First-principles data

## hexagonal ScBeCH [P63mc, no. 186]
r2SCAN results
volume: 8.9 Å³ per atom